HSE06-D3(BJ)//r²SCAN+rVV10 predicts that the reaction Ru(cymene)(chd·H)* + H2 → RuH(cymene)(chd·H)* + H* (with that H on an atom that held the fragment) on amorphous HfO$_2$ with 6.7 OH/nm² after O-H* + Ru(cymene)(chd) → O-Ru(cymene)(chd·H)* (simulation cell cross-section 1.19 nm²) (remark: not checked against measurements; a product has no bond to the surface, and might desorb; one patch of a glass that a learned potential made; other bonds change too) has an energy of the adsorbed products relative to the separated reactants of -0.74 eV.